Calculated properties

r2SCAN+rVV10 predicts that the etch step *AlF + HCl(g) → *AlF-Cl + H (on 1 N), where Cl is shared with Al (HCl splitting its H-Cl bond) on AlN(0001) carrying three F atoms per four outermost-layer Al atoms (at a site with one Al that starts bonded to F at 1.67, N at 1.91, N at 1.93 and N at 1.93 Å, 1.00 nm² cell) (remark: the molecule first splits at other atoms; the polar slab has an unscreened field; the saddle covers only a later part of the step) has a ZPE correction to the activation energy from the adsorbed state of -0.09 eV and a ZPE correction to the transition-state energy relative to the separated reactants of 0.00 eV.
ωB97X-D3(BJ) gives the first-order saddle point on the gas-phase ligand-exchange pathway from Co(CH₂CHCH₂)(CO)₃ + SiCl₄ to CoCl(CO)₃ + SiCl₃CH₂CHCH₂ (step 1 of the 2-step path with 2S+1 = 1) a d(Si–C) for the bond formed by the reaction of 3.29 Å and a MBO of the Si–C bond that forms in the reaction of 0.02.
DD-PBE0 on HSE06 geometries gives Al on Ga's site next to Ti on Ga's site in beta-Ga2O3 (space group C2/m) (charge 0, spin 1/2, on the Ga site with 6 O at a mean 2.00 Å and the Ga site with 6 O at a mean 2.00 Å, about C1 symmetry, nucleus: Ga with 4 O at 1.83 to 1.87 Å, 3.29 Å from the atom with the most spin) (remark: rough, as it's sensitive to the k-mesh; the isotropic part lacks core polarization) an isotropic hyperfine parameter a(⁶⁹Ga) of 43.4 MHz and a Ga-69 dipolar hyperfine constant A_dip (A∥ = A_iso + 2A_dip) of 1.44 MHz.
PBEsol ΔSCF on r2SCAN+rVV10 geometries predicts that a Co atom (in C11H10Co2O5; bonded to 5 C and Co, and to Al of the surface) of the adsorbed product of the step CCTBA → CO* + C11H10Co2O5* (CCTBA dissociates at its Co-C bond) on pristine (0001) facet of α-phase Al₂O₃ (areal coverage of 0.73 per square nanometer) (remark: its lab check passed, but had no case like this; its calibration, in a metal, may not carry over; the product may have lower forms; less sure for a transition metal in a compound) has a Co 2p3/2 binding energy (referenced to the vacuum level of the adsorbate-free surface, calibrated to one measured line) of 785.86 eV.
HSE06 gives Ti_Mo with an adjacent Te vacancy in freestanding single-layer 2H-MoTe₂ (remark: not checked against measurements) a binding energy (neutral pair from neutral constituents, > 0 is attractive) of 0.54 eV.
LAK on r2SCAN geometries predicts that a Ga atom (bonded to 4 O; 3.42 Å from the defect) at interstitial H (charge +1; as a hydroxyl; nearest metals Ga at 2.5 Å, Ga at 2.5 Å, Ga at 2.8 Å, Zn at 3.1 Å and Zn at 3.3 Å) in Ga-Zn-O in the amorphous phase (Ga:Zn at. ratio 5:1) (remark: such values missed their lab check; a learned potential made the glass) has a ⁷¹Ga quadrupole coupling C_Q (eQV_zz/h) of 20.7 MHz.
DD-PBE0 on HSE06 geometries gives In on Hf's site next to interstitial H in monoclinic HfO2 (space group P21/c) (charge -1, spin 1/2, about C1 symmetry, nucleus: In with 7 O at 2.09 to 2.37 Å, part of the defect, 4.22 Å from the atom with the most spin) (remark: this charge is never the stable one) a NQCC of ¹¹⁵In of 132 MHz and a net unpaired spin inside the atomic Voronoi polyhedron of 0.000 electrons.
B3LYP-D4/C-PCM predicts that Int-1 of aqueous hydrolysis of Si–N in the SiCN model cluster Si(CH₂SiH₃)(OH)₂–NHSiH₃, with NH₃ as helper (3 further explicit waters, etchant at 1 mol/L, associative path; at this point: adduct) has a Si–N_LG distance (LG: leaving group) of 1.768 Å.